Crystal  Symmetry  Functional  Remark  Result
(VO)2(SeO3)3  P2_1/c, #14  r2SCAN + spin-orbit coupling  -  energy separation of the spin-split valence bands 0.00 meV; k-linear spin-splitting coefficient of the valence band 0.00 eV Å; conduction-band spin splitting 0.00 meV; coefficient α of the linear-in-k spin splitting in the conduction band 0.00 eV Å
Ca9Fe2N8  C2/m  r²SCAN  -  separation of the two highest valence bands in the VBM spin channel 0.71 eV
Y6Rh5Ga  Immm, #71  r²SCAN  -  G-modulus 37.1 GPa; Young's modulus (Y) 99.6 GPa; Poisson's coefficient ν 0.34; density 7.57 g cm⁻³; bulk modulus under hydrostatic loading 107 GPa; universal elastic anisotropy index 0.01
La2Zn15Al2  R-3m, #166  r²SCAN  -  interband contribution to ε2 at 0.5 eV 52; interband contribution to ε2 at 0.75 eV 48; interband contribution to ε2 at 1 eV 45; interband contribution to ε2 at 1.25 eV 47; interband contribution to ε2 at 1.5 eV 44; interband contribution to ε2 at 2 eV 44
SrPd4AlSn2  R-3m, #166  r²SCAN  -  enthalpy of formation -0.70 eV per atom
Na2ErSbTe4  P2/m, #10  r2SCAN+rVV10  4f levels left out  energy above hull (E_hull) 4 meV atom⁻¹; density 5.68 g cm⁻³; formation energy with SOC -1.024 eV per atom
ordered Mg0.5Zn0.5Ag3  P4/mmm, #123  r²SCAN  -  enthalpy of formation -0.07 eV per atom
Si2Te2I  P-1, #2  HSE  -  theoretical VBM–CBM gap 1.94 eV
Hf3PSe3  I4_132, #214  r²SCAN  -  energy above hull (E_hull) 0.0 meV atom⁻¹; cohesive energy of the solid 5.78 eV per atom; density 8.97 g cm⁻³; formation energy with SOC -1.484 eV per atom
Li4CoH6  P4/mnc, #128  r²SCAN  -  R(450 nm) 7 %; R(550 nm) 3 %; R(633 nm) 28 %; R(650 nm) 37 %
SrZnAsCl  R-3m  r2SCAN+rVV10  -  electric field gradient Vzz at Cl -0.74 ×10²¹ V/m²; Cl quadrupolar asymmetry parameter ηQ 0.00; absolute value of eQV_zz/h at the chlorine nucleus 1.47 MHz; highest NQR transition frequency for Cl 0.734 MHz
Cs2Ca3(SO4)4  P2_1/c, #14  r2SCAN shifted to the HSE06 gap  -  long-wavelength limit of the optical refractive index n∞ 1.57; ion-clamped dielectric constant 2.46; n at 589 nm 1.58; long-wavelength refractive-index anisotropy 0.014; birefringence at 589 nm 0.014; νd 77
Sr3Ni2In3  C2/m, #12  r²SCAN  -  compression modulus 39 GPa
La3IrAg  Pnma, #62  r²SCAN  -  plasma frequency 2.18 eV; rms electron group velocity at EF 2.51 ×10⁵ m/s; product of electrical resistivity ρ and carrier mean free path λ 28.4 ×10⁻¹⁶ Ω m²; minimum plasma frequency 1.80 eV; plasma frequency along the direction where it is highest 2.73 eV; best-axis ρλ 18.8 ×10⁻¹⁶ Ω m²
FeZr2S4  Cm, #8  r²SCAN  -  NN Fe–S separation 2.24 Å; NN Zr–S separation 2.52 Å
Sr2CuReO6  C2/m, #12  r²SCAN  -  electron DOS effective mass 2.0 m₀; 300 K effective density of conduction-band states NC 7.3e+19 per cm³; energy separation to the next conduction band 0.01 eV; hole effective mass 1.1 m₀; DOS effective mass m*_DOS (holes) 5.4 m₀; effective density of states in the valence band at 300 K 3.1e+20 per cm³
Ti2NiPtCu2Al2  P-4m2, #115  r²SCAN  -  dip position in the reflection spectrum 430 nm; R at the reflectance dip 40 %
NaAg5Br8  I-4  r2SCAN+rVV10  -  silver 4d density of states at the Fermi energy per eV per silver atom 0.65; bromine 4p density of states at the Fermi energy per eV per bromine atom 0.80
HgGa2Cl8  C2/m, #12  r2SCAN+rVV10 shifted to the HSE06 gap  -  long-wavelength limit of the optical refractive index n∞ 1.80; ion-clamped dielectric constant 3.24; n at 589 nm 1.84; long-wavelength refractive-index anisotropy 0.078; birefringence at 589 nm 0.085; νd 29
Hf2Zn3Al  Fmmm, #69  r²SCAN  -  DOS at EF with SOC 0.39 per eV per atom; E_coh (SOC) 3.69 eV per atom
LaZnInS3  Pnma, #62  r²SCAN  -  volume per atom 24.3 A^3/atom
YMg11Ag  C2/m  r²SCAN  -  CIE L* 90; CIELAB a* 0.00; color parameter b* -2; C* 2
Ge2SiAs3  C2/m  r2SCAN+rVV10  -  minimum Si–Si interatomic distance 2.34 Å; NN Si–As separation 2.41 Å; NN Ge–As separation 2.44 Å; minimum Ge–Ge interatomic distance 2.44 Å
TaVGe4  C2/m, #12  r²SCAN  -  DOS at EF with SOC 0.32 per eV per atom